DFT results

According to r2SCAN meta-GGA, ScCr4C4 (I4/m) (at 2 GPa) has a density of states within about 0.2 eV of the Fermi level of 0.740 states/eV per atom.